crystalline AgTi on amorphous Al2O3 with 4.5 O/nm² between them by r²SCAN with HSE06 band edges (remark: a learned potential made the glass; doubtful) → p-type Schottky barrier height 4.349 eV